Computed values

the gas-phase reaction Zr(MeCp)Et3 → Zr(MeCp)Et2 + Et was studied in a collision-limit estimate on ωB97M(2)//PBE0-D3(BJ) (remark: not checked against measurements), where its log10 of an upper bound on the high-pressure rate constant in s⁻¹ at 200 °C equals -9.5, its log10 of an upper bound on the high-pressure rate constant in s⁻¹ at 300 °C equals -4.4 and its log10 of an upper bound on the high-pressure rate constant in s⁻¹ at 400 °C equals -0.8.

the gas-phase reaction Zr(NH2)(NMe2)3 → Zr(NMe2)3 + NH2 was studied in a collision-limit estimate on ωB97M-V//PBE0-D3(BJ) (remark: not checked against measurements), where its log10 of an upper bound on the high-pressure rate constant in s⁻¹ at 200 °C equals -29.2, its log10 of an upper bound on the high-pressure rate constant in s⁻¹ at 300 °C equals -21.1 and its log10 of an upper bound on the high-pressure rate constant in s⁻¹ at 400 °C equals -15.5.

Within a collision-limit estimate on PBE0-D3(BJ), the gas-phase reaction CoCp(cod) → Co(cod) + Cp (cod: 1,5-cyclooctadiene) (remark: not checked against measurements) is found to have a log10 of an upper bound on the high-pressure rate constant in s⁻¹ at 200 °C of -19.5, a log10 of an upper bound on the high-pressure rate constant in s⁻¹ at 300 °C of -12.5 and a log10 of an upper bound on the high-pressure rate constant in s⁻¹ at 400 °C of -7.6.

the gas-phase reaction Zn(allyl)Me → ZnMe + allyl was studied in a collision-limit estimate on PBE0-D3(BJ) (remark: not checked against measurements), where its log10 of an upper bound on the high-pressure rate constant in s⁻¹ at 200 °C equals -7.5, its log10 of an upper bound on the high-pressure rate constant in s⁻¹ at 300 °C equals -3.1 and its log10 of an upper bound on the high-pressure rate constant in s⁻¹ at 400 °C equals -0.1.

the gas-phase reaction Ti(SMe)4 → Ti(SMe)3 + SMe was studied in a collision-limit estimate on CCSD(T)//PBE0-D3(BJ) (remark: not checked against measurements), where its log10 of an upper bound on the high-pressure rate constant in s⁻¹ at 200 °C equals -14.6, its log10 of an upper bound on the high-pressure rate constant in s⁻¹ at 300 °C equals -8.8 and its log10 of an upper bound on the high-pressure rate constant in s⁻¹ at 400 °C equals -4.7.

Within a collision-limit estimate on CCSD(T)//PBE0-D3(BJ), the gas-phase reaction Mo(NtBu)2H2 → Mo(NtBu)2H + H (remark: not checked against measurements) is found to have a log10 of an upper bound on the high-pressure rate constant in s⁻¹ at 200 °C of -16.6, a log10 of an upper bound on the high-pressure rate constant in s⁻¹ at 300 °C of -10.7 and a log10 of an upper bound on the high-pressure rate constant in s⁻¹ at 400 °C of -6.6.

the gas-phase reaction SnH3Ph → SnH3 + Ph was studied in a collision-limit estimate on ωB97M-V//PBE0-D3(BJ) (remark: not checked against measurements), where its log10 of an upper bound on the high-pressure rate constant in s⁻¹ at 200 °C equals -18.1, its log10 of an upper bound on the high-pressure rate constant in s⁻¹ at 300 °C equals -11.9 and its log10 of an upper bound on the high-pressure rate constant in s⁻¹ at 400 °C equals -7.5.

the gas-phase reaction [ScBr3]2 → 2 ScBr3 was studied in a collision-limit estimate on CCSD(T)//PBE0-D3(BJ) (remark: not checked against measurements), where its log10 of an upper bound on the high-pressure rate constant in s⁻¹ at 200 °C equals -4.2, its log10 of an upper bound on the high-pressure rate constant in s⁻¹ at 300 °C equals -0.2 and its log10 of an upper bound on the high-pressure rate constant in s⁻¹ at 400 °C equals 2.7.

the gas-phase reaction Si(iBu)Cl3 → SiCl3 + iBu was studied in a collision-limit estimate on PBE0-D3(BJ) (remark: not checked against measurements), where its log10 of an upper bound on the high-pressure rate constant in s⁻¹ at 200 °C equals -20.0, its log10 of an upper bound on the high-pressure rate constant in s⁻¹ at 300 °C equals -13.0 and its log10 of an upper bound on the high-pressure rate constant in s⁻¹ at 400 °C equals -8.0.

Within a collision-limit estimate on CCSD(T)//PBE0-D3(BJ), the gas-phase reaction MoO2 → MoO + O (remark: not checked against measurements; a large T1 diagnostic) is found to have a log10 of an upper bound on the high-pressure rate constant in s⁻¹ at 200 °C of -52.4, a log10 of an upper bound on the high-pressure rate constant in s⁻¹ at 300 °C of -40.3 and a log10 of an upper bound on the high-pressure rate constant in s⁻¹ at 400 °C of -31.8.

the gas-phase reaction Ta(vinyl)Cl4 → TaCl4 + vinyl was studied in a collision-limit estimate on PBE0-D3(BJ) (remark: not checked against measurements), where its log10 of an upper bound on the high-pressure rate constant in s⁻¹ at 200 °C equals -9.4, its log10 of an upper bound on the high-pressure rate constant in s⁻¹ at 300 °C equals -4.5 and its log10 of an upper bound on the high-pressure rate constant in s⁻¹ at 400 °C equals -1.1.

Within a collision-limit estimate on ωB97M(2)//PBE0-D3(BJ), the gas-phase reaction HfCp2Br2 → HfCp2Br + Br (remark: not checked against measurements) is found to have a log10 of an upper bound on the high-pressure rate constant in s⁻¹ at 200 °C of -25.6, a log10 of an upper bound on the high-pressure rate constant in s⁻¹ at 300 °C of -18.1 and a log10 of an upper bound on the high-pressure rate constant in s⁻¹ at 400 °C of -12.9.

Within a collision-limit estimate on CCSD(T)//PBE0-D3(BJ), the gas-phase reaction ReBr5 → ReBr4 + Br (remark: not checked against measurements; a ground state's spin is unsure) is found to have a log10 of an upper bound on the high-pressure rate constant in s⁻¹ at 200 °C of -4.2, a log10 of an upper bound on the high-pressure rate constant in s⁻¹ at 300 °C of -0.5 and a log10 of an upper bound on the high-pressure rate constant in s⁻¹ at 400 °C of 2.1.

the gas-phase reaction Mo(CO)5(py) → Mo(CO)5 + pyridine (py: pyridine) was studied in a collision-limit estimate on PBE0-D3(BJ) (remark: not checked against measurements), where its log10 of an upper bound on the high-pressure rate constant in s⁻¹ at 200 °C equals 3.6, its log10 of an upper bound on the high-pressure rate constant in s⁻¹ at 300 °C equals 6.3 and its log10 of an upper bound on the high-pressure rate constant in s⁻¹ at 400 °C equals 8.2.

the gas-phase reaction ScCp2(OMe) → ScCp2 + OMe was studied in a collision-limit estimate on PBE0-D3(BJ) (remark: not checked against measurements), where its log10 of an upper bound on the high-pressure rate constant in s⁻¹ at 200 °C equals -26.6, its log10 of an upper bound on the high-pressure rate constant in s⁻¹ at 300 °C equals -18.7 and its log10 of an upper bound on the high-pressure rate constant in s⁻¹ at 400 °C equals -13.1.

Within a collision-limit estimate on r2SCAN-D4//PBE0-D3(BJ), the gas-phase reaction Ga(NH2)2(NMe2) → Ga(NH2)(NMe2) + NH2 (remark: not checked against measurements) is found to have a log10 of an upper bound on the high-pressure rate constant in s⁻¹ at 200 °C of -19.8, a log10 of an upper bound on the high-pressure rate constant in s⁻¹ at 300 °C of -13.1 and a log10 of an upper bound on the high-pressure rate constant in s⁻¹ at 400 °C of -8.5.

Within a collision-limit estimate on r2SCAN-D4//PBE0-D3(BJ), the gas-phase reaction GaCl2Br → GaClBr + Cl (remark: not checked against measurements) is found to have a log10 of an upper bound on the high-pressure rate constant in s⁻¹ at 200 °C of -26.1, a log10 of an upper bound on the high-pressure rate constant in s⁻¹ at 300 °C of -18.6 and a log10 of an upper bound on the high-pressure rate constant in s⁻¹ at 400 °C of -13.3.

the gas-phase reaction SiH3(vinyl) → SiH3 + vinyl was studied in a collision-limit estimate on CCSD(T)//PBE0-D3(BJ) (remark: not checked against measurements), where its log10 of an upper bound on the high-pressure rate constant in s⁻¹ at 200 °C equals -25.4, its log10 of an upper bound on the high-pressure rate constant in s⁻¹ at 300 °C equals -17.7 and its log10 of an upper bound on the high-pressure rate constant in s⁻¹ at 400 °C equals -12.3.

Within a collision-limit estimate on PBE0-D3(BJ), the gas-phase reaction Zn(mmp)2 → Zn(mmp) + mmp (mmp: 1-methoxy-2-methyl-2-propoxo) (remark: not checked against measurements) is found to have a log10 of an upper bound on the high-pressure rate constant in s⁻¹ at 200 °C of -20.2, a log10 of an upper bound on the high-pressure rate constant in s⁻¹ at 300 °C of -12.9 and a log10 of an upper bound on the high-pressure rate constant in s⁻¹ at 400 °C of -7.8.

the gas-phase reaction SnF4(PH3) → SnF4 + PH3 was studied in a collision-limit estimate on CCSD(T)//PBE0-D3(BJ) (remark: not checked against measurements), where its log10 of an upper bound on the high-pressure rate constant in s⁻¹ at 200 °C equals 11.4, its log10 of an upper bound on the high-pressure rate constant in s⁻¹ at 300 °C equals 12.3 and its log10 of an upper bound on the high-pressure rate constant in s⁻¹ at 400 °C equals 12.9.

the gas-phase reaction Sn(MeCp)2 → Sn(MeCp) + MeCp was studied in a collision-limit estimate on ωB97M(2)//PBE0-D3(BJ) (remark: not checked against measurements), where its log10 of an upper bound on the high-pressure rate constant in s⁻¹ at 200 °C equals -9.6, its log10 of an upper bound on the high-pressure rate constant in s⁻¹ at 300 °C equals -4.3 and its log10 of an upper bound on the high-pressure rate constant in s⁻¹ at 400 °C equals -0.6.

Within a collision-limit estimate on CCSD(T)//PBE0-D3(BJ), the gas-phase reaction ZrCl4(thf) → ZrCl4 + THF (thf: tetrahydrofuran) (remark: not checked against measurements) is found to have a log10 of an upper bound on the high-pressure rate constant in s⁻¹ at 200 °C of 7.7, a log10 of an upper bound on the high-pressure rate constant in s⁻¹ at 300 °C of 9.5 and a log10 of an upper bound on the high-pressure rate constant in s⁻¹ at 400 °C of 10.7.

Within a collision-limit estimate on ωB97M(2)//PBE0-D3(BJ), the gas-phase reaction Ga(dmap)3 → Ga(dmap)2 + dmap (dmap: 1-dimethylamino-2-propoxo) (remark: not checked against measurements) is found to have a log10 of an upper bound on the high-pressure rate constant in s⁻¹ at 200 °C of -23.2, a log10 of an upper bound on the high-pressure rate constant in s⁻¹ at 300 °C of -15.3 and a log10 of an upper bound on the high-pressure rate constant in s⁻¹ at 400 °C of -9.8.

Within a collision-limit estimate on r2SCAN-D4//PBE0-D3(BJ), the gas-phase reaction InBr3 → InBr2 + Br (remark: not checked against measurements) is found to have a log10 of an upper bound on the high-pressure rate constant in s⁻¹ at 200 °C of -16.0, a log10 of an upper bound on the high-pressure rate constant in s⁻¹ at 300 °C of -10.2 and a log10 of an upper bound on the high-pressure rate constant in s⁻¹ at 400 °C of -6.1.

the gas-phase reaction InCl3(NH3) → InCl3 + NH3 was studied in a collision-limit estimate on PBE0-D3(BJ) (remark: not checked against measurements), where its log10 of an upper bound on the high-pressure rate constant in s⁻¹ at 200 °C equals 3.8, its log10 of an upper bound on the high-pressure rate constant in s⁻¹ at 300 °C equals 6.1 and its log10 of an upper bound on the high-pressure rate constant in s⁻¹ at 400 °C equals 7.7.

the gas-phase reaction [PbBr2]2 → 2 PbBr2 was studied in a collision-limit estimate on ωB97M(2)//PBE0-D3(BJ) (remark: not checked against measurements), where its log10 of an upper bound on the high-pressure rate constant in s⁻¹ at 200 °C equals 5.2, its log10 of an upper bound on the high-pressure rate constant in s⁻¹ at 300 °C equals 7.7 and its log10 of an upper bound on the high-pressure rate constant in s⁻¹ at 400 °C equals 9.4.

Within a collision-limit estimate on r2SCAN-D4//PBE0-D3(BJ), the gas-phase reaction W(NEt2)6 → W(NEt2)5 + NEt2 (remark: not checked against measurements) is found to have a log10 of an upper bound on the high-pressure rate constant in s⁻¹ at 200 °C of 3.2, a log10 of an upper bound on the high-pressure rate constant in s⁻¹ at 300 °C of 6.6 and a log10 of an upper bound on the high-pressure rate constant in s⁻¹ at 400 °C of 8.9.

Within a collision-limit estimate on PBE0-D3(BJ), the gas-phase reaction Fe(guan)2 → Fe(guan) + guan (guan: N,N'-diisopropyl-2-dimethylamidoguanidinato) (remark: not checked against measurements; a ground state's spin is unsure) is found to have a log10 of an upper bound on the high-pressure rate constant in s⁻¹ at 200 °C of -23.1, a log10 of an upper bound on the high-pressure rate constant in s⁻¹ at 300 °C of -15.3 and a log10 of an upper bound on the high-pressure rate constant in s⁻¹ at 400 °C of -9.8.

Within a collision-limit estimate on ωB97M-V//PBE0-D3(BJ), the gas-phase reaction [Au(Me-amd)]2 → 2 Au(Me-amd) (Me-amd: N,N'-dimethylacetamidinato) (remark: not checked against measurements) is found to have a log10 of an upper bound on the high-pressure rate constant in s⁻¹ at 200 °C of -30.8, a log10 of an upper bound on the high-pressure rate constant in s⁻¹ at 300 °C of -21.7 and a log10 of an upper bound on the high-pressure rate constant in s⁻¹ at 400 °C of -15.3.

the gas-phase reaction Al(GeH3)Cl2 → AlCl2 + GeH3 was studied in a collision-limit estimate on ωB97M(2)//PBE0-D3(BJ) (remark: not checked against measurements), where its log10 of an upper bound on the high-pressure rate constant in s⁻¹ at 200 °C equals -14.8, its log10 of an upper bound on the high-pressure rate constant in s⁻¹ at 300 °C equals -9.2 and its log10 of an upper bound on the high-pressure rate constant in s⁻¹ at 400 °C equals -5.3.

Within a collision-limit estimate on PBE0-D3(BJ), the gas-phase reaction SnHI3 → SnHI2 + I (remark: not checked against measurements) is found to have a log10 of an upper bound on the high-pressure rate constant in s⁻¹ at 200 °C of -8.8, a log10 of an upper bound on the high-pressure rate constant in s⁻¹ at 300 °C of -4.2 and a log10 of an upper bound on the high-pressure rate constant in s⁻¹ at 400 °C of -1.0.

the gas-phase reaction SiH3(CH2SiMe3) → SiH3 + CH2SiMe3 was studied in a collision-limit estimate on CCSD(T)//PBE0-D3(BJ) (remark: not checked against measurements), where its log10 of an upper bound on the high-pressure rate constant in s⁻¹ at 200 °C equals -21.1, its log10 of an upper bound on the high-pressure rate constant in s⁻¹ at 300 °C equals -14.1 and its log10 of an upper bound on the high-pressure rate constant in s⁻¹ at 400 °C equals -9.1.